DFT results

| formula | symmetry | system | method | remark | result |
|---|---|---|---|---|---|
| cadmium metagermanate (CdGeO3) | C2/c | - | hybrid DFT (HSE06) | - | calculated band gap 3.32 eV |
| Y3Sb2Te(103) slab | Immm | - | r2SCAN+rVV10 | - | surface formation energy 0.71 J m-2 |
| La2PdSe3 | Pnma | - | r2SCAN+rVV10 | - | r2SCAN Boltzmann-transport lattice thermal conductivity κ_l along the best-conducting direction at 300 K 1.02 W/m-K |
| PrMg5Hg2 | Immm | - | DFT (r2SCAN) | - | ρ_ph(300 K) along the most conductive axis 12.81 μΩ-cm |
| Zn3Ni4Sb2O12(11-2) slab | C2/c | - | r2SCAN+U | may be polar | surface formation energy 1.34 J m-2 |
| Al4SiC4 | P63mc | - | DFT (r2SCAN) | - | lattice thermal conductivity along the a axis at 300 K from the Boltzmann transport equation with r2SCAN 32.24 W/m-K; κ_ph(300 K) parallel to b from the Peierls–Boltzmann equation at the r²SCAN level 32.24 W/m-K; lattice contribution to the c-axis thermal conductivity at 300 K from Boltzmann transport theory at the r2SCAN level 19.92 W/m-K; κ-weighted median phonon MFP (r2SCAN, BTE, 300 K) 47.3 nm; average LTC at 300 K excluding isotope scattering, from r2SCAN Boltzmann transport calculations 28.35 W/m-K; Γ_4ph/Γ_total of heat-carrying phonons at 300 K (r2SCAN, BTE) 3.7 % |
| bismuth oxyselenide (Bi2O2Se) | I4/mmm | - | DFT (r2SCAN) | - | λ (r2SCAN, electron doping of 0.1 e/atom) 0.60; α²F-weighted log-average phonon energy from r2SCAN with 0.1 excess electrons per atom 14.1 meV; T_c (anisotropic, r2SCAN, 0.1 e⁻/atom doping) 3.3 K; r2SCAN superconducting transition temperature at a doping of 0.1 electrons per atom 3.2 K |
| AgCuAl2Se4 | I-42m | - | TASK | - | calculated difference between the minimum direct gap and the fundamental gap with the TASK functional 0.00 eV |
| Sc3InS6 | C2 | temperature: 600 | DFT (r2SCAN) | - | lattice contribution to the c-axis thermal conductivity at 600 K from Boltzmann transport theory at the r2SCAN level 1.38 W/m-K |
| Ta5Ga3 | I4/mcm | - | DFT (r2SCAN) | - | crystallographic density D_x 13.90 g/cm3; formation energy with respect to competing phases 18 meV atom⁻¹; cohesive energy E_c 6.36 eV atom⁻¹; DOS(E_F) 0.52 per eV per atom |
| Ba5Bi2O2 | P4/mmm | - | r2SCAN+rVV10 | - | ΔE_f -1.93 eV atom⁻¹ |
| Gd3GaO6 | Cmc21 | - | DFT (r2SCAN) | - | piezoelectric charge coefficient d_33 along the direction of its maximum 2.5 pC/N; e_33,max 0.25 C/m²; maximum effective transverse piezoelectric coefficient e31,f 0.35 C/m²; piezoelectric d coefficient for hydrostatic loading 0.4 pC/N; lowest principal piezoelectric d coefficient (E ∥ polar axis) -1.2 pC/N; highest piezoelectric charge constant in shear 6.0 pC/N |